Computed values

Yb(OH)Cl in P6_3mc | r2SCAN+rVV10 | net magnetic moment μ: 0.00 μ_B/atom
TaMo2N4 in P-3m1 | DFT (r2SCAN) | formation energy from the elements: -0.31 eV/atom
Cs2Ni5Al2V2O14 in P-1 | r2SCAN+U+rVV10 | calculated density: 4.75 g cm⁻³
CsHf12Ga3C6Bi6 in P-62m | a learned potential, on slabs that it relaxed and DFT didn't | mean surface energy γ of the equilibrium morphology (slabs relaxed by ML force field, not by DFT): 0.59 J/m2 | surface area share of the dominant form in the equilibrium morphology (slabs relaxed by ML potential, not DFT): 71 % | Wulff shape flatness (MLIP-relaxed slabs, no DFT relaxation): 4.59 | Wulff shape elongation (MLIP-relaxed slabs, no DFT relaxation): 1 | sphericity Ψ of the Wulff construction from slabs optimized with a machine-learned interatomic potential and not with DFT: 0.63
Al2O2(TeO3) in P-1 | DFT (r2SCAN) | shear modulus G: 45 GPa | Young's modulus (Y): 113 GPa
Ti2W2AlC3 in P-6m2 | DFT (r2SCAN) | formation energy from the elements: -0.56 eV/atom
PrCuGeH in P-3m1 | DFT (r2SCAN) (remark: 4f moments left out) | net magnetic moment μ: 0.00 μ_B/atom
Pr2SeS2 in Pnma | HSE06+D3 | cell volume per atom: 24.1 Å³ per atom